HfTi2V2N5 (space group I4/mmm), W substituting for Hf, 1 in 5 by r2SCAN meta-GGA (remark: doubtful: the cells may differ in a second way, such as a distortion that only some of them made, so their differences needn't come from the stated change) → lattice constant a 3.011 Å, lattice constant c 21.26 Å, mean distance from the doped site to its 6 nearest neighbours 2.127 Å, change in volume per atom -0.591 %
Mg3TiNi4 (space group P4/mmm) by r2SCAN meta-GGA → lattice constant a 2.990 Å, lattice constant c 12.31 Å, density 5.362 g/cm³, mean distance to the nearest neighbour 2.580 Å, shortest distance between two atoms 2.508 Å
Al4Ti2C5 (space group R-3m) by r2SCAN meta-GGA → lattice constant a 3.243 Å, lattice constant c 39.59 Å
MgSe (space group P42/mnm) by HSE06 hybrid DFT → lattice constant a 7.185 Å, lattice constant c 4.268 Å
Mg2La3In (space group P4/mmm) by r2SCAN meta-GGA → lattice constant a 3.969 Å, lattice constant c 11.97 Å, density 5.108 g/cm³, mean distance to the nearest neighbour 3.423 Å, shortest distance between two atoms 3.421 Å
Pt3Ge2 (space group Cmcm), Re substituting for Pt (10-fold site), 8.33% Re by r2SCAN meta-GGA → lattice constant a 3.478 Å, lattice constant b 12.15 Å, lattice constant c 7.635 Å, mean distance from the doped site to its 10 nearest neighbours 2.734 Å, change in volume per atom -0.352 %
HfTa3C2 (space group P-3m1), Ti_Hf center, 1 in 6 by r2SCAN meta-GGA → lattice constant a 6.278 Å, lattice constant c 5.008 Å, mean distance from the doped site to its 3 nearest neighbours 2.186 Å, change in volume per atom -0.849 %
LaPd2Sb2 (space group Cmme) by r2SCAN meta-GGA → lattice constant a 6.625 Å, lattice constant b 6.633 Å, lattice constant c 10.45 Å
FeSn (space group Cmmm) by DFT (PBEsol) → lattice constant a 5.205 Å, lattice constant b 9.020 Å, lattice constant c 4.373 Å, density 8.470 g/cm³, mean distance to the nearest neighbour 2.620 Å, mean distance from Fe to its 10 nearest neighbours 2.623 Å
ScPdGe (space group P31m) by r2SCAN meta-GGA → lattice constant a 6.720 Å, lattice constant c 3.943 Å
La2Ni2GeAs (space group P-6m2), Ca substituting for La, 1 in 8 by r2SCAN meta-GGA → lattice constant a 4.129 Å, lattice constant c 8.439 Å, mean distance from the doped site to its 12 nearest neighbours 3.175 Å, change in volume per atom -0.733 %
InWO4F (space group C2/m), P_O center (site 1 of 3), 1 in 16 by HSE06 hybrid DFT → lattice constant a 9.146 Å, lattice constant b 7.167 Å, lattice constant c 9.160 Å, mean distance from the doped site to its nearest neighbour 2.358 Å, change in volume per atom 1.917 %
MgMn2P2O8F2 (space group P1) by HSE06 hybrid DFT → lattice constant a 5.118 Å, lattice constant b 5.388 Å, lattice constant c 7.428 Å
Zn2GeSi2O8 (space group P-1) by r2SCAN meta-GGA → lattice constant a 2.944 Å, lattice constant b 6.473 Å, lattice constant c 7.759 Å
Sc2Ti2BiSb (space group I4mm), Pb_Sb center, 1 in 5 by r2SCAN meta-GGA → lattice constant a 4.086 Å, lattice constant c 15.56 Å, mean distance from the doped site to its 9 nearest neighbours 2.951 Å, change in volume per atom 0.607 %
Cd2Sn4Zn2O7N (space group Cm), middle pair by r2SCAN+D3(BJ) → lattice constant a 9.531 Å, lattice constant b 13.27 Å, lattice constant c 8.908 Å, shortest distance between the two N atoms 3.971 Å